First-principles data

Formula; Symmetry; Method; Mean atomic volume [Å^3/atom]
GeBi3SbSe7; P3m1, trigonal; rVV10; 28.5